DFT results

formula & space group & case & method & density of states within about 0.4 eV of the Fermi level [states/eV per atom] \\
\hline
Mo3Cu4Al4 intermetallic & Cm, monoclinic & neutral V_Cu (site 1 of 4), 33-atom cell & HSE06 hybrid DFT & 0.358 \\
tantalum rhodium antimonide Ta6RhSb & P-4m2, tetragonal & - & HSE06 hybrid DFT & 0.546 \\
titanium silicide Ti5Si & R32, rhombohedral & neutral V_Si, 24-atom cell & DFT (PBEsol) & 1.141 \\
Ti2NiAl intermetallic & I4/mmm, tetragonal & neutral V_Al, 32-atom cell & HISS & 0.623 \\